{"formula": "intermetallic AgCu3Ni2Sn2", "sg": "Amm2, #38", "case": "-1.5% (010) biaxial strain", "xc": "PBE", "distance from Sn to its farthest first-shell neighbor [Å]": 2.916, "out-of-plane strain normal to (010) [%]": 2.137}
{"formula": "GeSn3Si2N8", "sg": "C2", "case": "+1.5% biaxial strain in the (001) plane", "xc": "PBEsol", "distance from Sn to its farthest first-shell neighbor [Å]": 2.073, "out-of-plane strain normal to (001) [%]": -0.828}
{"formula": "Sn3Ge4Si3", "sg": "Cm", "case": "-2% biaxial strain in the (001) plane", "xc": "r2SCAN", "distance from Sn to its farthest first-shell neighbor [Å]": 2.771, "out-of-plane strain normal to (001) [%]": 1.308}
{"formula": "Cu2CoSnSe4 (copper cobalt tin selenide)", "sg": "Fmm2, #42", "case": "-3% strain applied along the [001] axis", "xc": "PBEsol", "distance from Sn to its farthest first-shell neighbor [Å]": 2.638, "avg. transverse strain εT [%]": 1.188}
{"formula": "intermetallic CoAuSn8", "sg": "C222, #21", "case": "-1% strain applied along the [100] axis", "xc": "PBEsol", "distance from Sn to its farthest first-shell neighbor [Å]": 3.210, "avg. transverse strain εT [%]": 0.295}
{"formula": "Si6C4SnGe", "sg": "P1, #1", "case": "-0.5% (001) biaxial strain", "xc": "r2SCAN", "distance from Sn to its farthest first-shell neighbor [Å]": 2.538, "out-of-plane strain normal to (001) [%]": 0.366}
{"formula": "SnSi3 (tin silicide)", "sg": "Fmm2, #42", "case": "+1% strain applied along the [001] axis", "xc": "PBEsol", "distance from Sn to its farthest first-shell neighbor [Å]": 2.624, "avg. transverse strain εT [%]": -0.319}
{"formula": "Ge2SnSiO8", "sg": "P1, #1", "xc": "PBEsol", "distance from Sn to its farthest first-shell neighbor [Å]": 1.945}
{"formula": "TaSiCSn", "sg": "Pmm2, #25", "case": "-1.6% (001) biaxial strain", "xc": "PBEsol", "distance from Sn to its farthest first-shell neighbor [Å]": 2.160, "out-of-plane strain normal to (001) [%]": 0.808}
{"formula": "SnMoTe4 (tin molybdenum telluride)", "sg": "P21/m, #11", "case": "pressure: 3 GPa", "xc": "PBE+D3(BJ)", "distance from Sn to its farthest first-shell neighbor [Å]": 2.990, "volume change [%]": -5.679}
{"formula": "Sn2Si4CGe5", "sg": "Cm", "case": "at 2 GPa", "xc": "r2SCAN", "distance from Sn to its farthest first-shell neighbor [Å]": 2.256, "volume change [%]": -2.384}
{"formula": "Li2Sn2O5 (lithium tin oxide)", "sg": "Ccc2, #37", "case": "+0.5% strain applied along the [010] axis", "xc": "PBEsol", "distance from Sn to its farthest first-shell neighbor [Å]": 2.005, "avg. transverse strain εT [%]": -0.238}